| Compound | Space group | Case | Theory | Mean distance to the nearest neighbour [Å] | Distance between the film's outermost nuclei [Å] | Shortest distance between two atoms [Å] |
|---|---|---|---|---|---|---|
| La2PdGe2 | C2/m | (010) surface, 8.8 Å film | r²SCAN | 2.710 | 6.888 | 2.472 |